HfNiGe (Pnma), (010) surface, 9.6 Å film
functional: vdW-DF3-opt2
DOS within ~0.2 eV of EF: 0.716 states/eV per atom

PtAu3, (110) film, about 8 Å thick ({100} on the underlying cubic axes), with Ag for the outermost Au
functional: DFT-PBEsol
DOS within ~0.2 eV of EF: 0.419 states/eV per atom

molybdenum cobalt boride Mo₂CoB₂, (100)-oriented film, approximately 11 Å thick, with Rh on the outermost Co sites
functional: DFT (LDA)
DOS within ~0.2 eV of EF: 0.712 states/eV per atom

Pt₅In intermetallic (#12), (010) face, 8.5-Å-thick slab
functional: HSEsol
DOS within ~0.2 eV of EF: 0.688 states/eV per atom

WNiSi, (001) film, about 10 Å thick (on the ordered crystal's own axes)
functional: DFT-HSE06
DOS within ~0.2 eV of EF: 0.410 states/eV per atom

Pd₃CuIn₂ intermetallic (#123), (110) face, 6.9-Å-thick slab
functional: DFT-PBEsol
remark: doubtful
DOS within ~0.2 eV of EF: 0.329 states/eV per atom

MoGeSi (#129)
functional: DFT-r2SCAN
DOS within ~0.2 eV of EF: 0.120 states/eV per atom

strontium cobalt zinc phosphide SrCoZnP (#129), (101) face, 3.5-Å-thick slab
functional: DFT-HSE06
remark: doubtful
DOS within ~0.2 eV of EF: 0.305 states/eV per atom

Ta₂C (ditantalum carbide) (#162), (101̄1) face, 10.1-Å-thick slab
functional: DFT-r2SCAN
DOS within ~0.2 eV of EF: 0.433 states/eV per atom

copper platinum antimonide CuPtSb (#216), (110) face, 10.7-Å-thick slab
functional: DFT-PBEsol
DOS within ~0.2 eV of EF: 0.560 states/eV per atom

titanium tungsten nickel silicide TiWNi₂Si₂ (#11), (010) face, 9.0-Å-thick slab
functional: HISS
DOS within ~0.2 eV of EF: 0.351 states/eV per atom

La₃Cu intermetallic (#123), (110) face, 10.3-Å-thick slab
functional: r2SCAN+SOC
DOS within ~0.2 eV of EF: 1.227 states/eV per atom

B2 ScAg (Pm-3m), (110) surface, 9.6 Å film
functional: DFT-PBEsol
DOS within ~0.2 eV of EF: 1.094 states/eV per atom

TiPt2Al4 (R-3m), (0001) surface, 13.8 Å film
functional: MVS
DOS within ~0.2 eV of EF: 0.349 states/eV per atom
near-EF spin polarization: 43.85 %
maximum site-projected spin moment: 0.600 μB

TiCoAgAl (P4mm), (110) surface, 12.1 Å film
functional: DFT-PBEsol
DOS within ~0.2 eV of EF: 0.771 states/eV per atom

yttrium gold aluminum germanide Y₃AuAl₃Ge₂ (#189), (101̄0) face, 6.0-Å-thick slab
functional: r2SCAN+SOC
DOS within ~0.2 eV of EF: 0.213 states/eV per atom

NbMo₈ intermetallic (#139), (110) face, 6.7-Å-thick slab
functional: DFT-r2SCAN
DOS within ~0.2 eV of EF: 0.962 states/eV per atom

Pt2AuZn7 (P3m1)
functional: DFT-HSE06
DOS within ~0.2 eV of EF: 0.250 states/eV per atom

Au₂AgZn intermetallic (#166), (112̄0) face, 13.1-Å-thick slab
functional: DFT-r2SCAN
DOS within ~0.2 eV of EF: 0.280 states/eV per atom

titanium cobalt sulfide Ti₃CoS₆ (#148), (112̄0) face, 11.5-Å-thick slab
functional: MVS
DOS within ~0.2 eV of EF: 0.516 states/eV per atom

CaCo₂Sn₂ intermetallic (#139), (101) face, 11.7-Å-thick slab
functional: BEEF-vdW
DOS within ~0.2 eV of EF: 0.893 states/eV per atom

magnesium palladium fluoride MgPdF₄ (#65), (010) face, 13.3-Å-thick slab
functional: DFT-HSE06
DOS within ~0.2 eV of EF: 0.270 states/eV per atom

Ti₂NbAl₉ intermetallic (#71), (001) face, 5.7-Å-thick slab
functional: DFT-r2SCAN
DOS within ~0.2 eV of EF: 0.738 states/eV per atom

SnAu intermetallic (#221), (110) face, 9.9-Å-thick slab
functional: DFT-PBEsol
DOS within ~0.2 eV of EF: 0.446 states/eV per atom